With r2SCAN, we obtain for an O atom (bonded to 2 Ga and 1 Zn; 2.54 Å from the defect) at interstitial H (charge -1; as a hydroxyl; nearest metals Ga at 2.5 Å, Zn at 2.5 Å, Ga at 2.6 Å, Ga at 2.7 Å and Ga at 2.9 Å) in amorphous Ga-Zn oxide (Ga:Zn = 5:1) (remark: not checked against measurements; a learned potential made the glass; metals trap two of the electrons; without the cell's charged background, about 0.2 eV higher per unit of positive charge; with the core hole its sign may differ) a ΔEB(O 1s, initial state) with respect to the pristine-film O average of -0.33 eV and a change in the atom's initial-state O 1s binding energy on introducing the defect of -0.29 eV.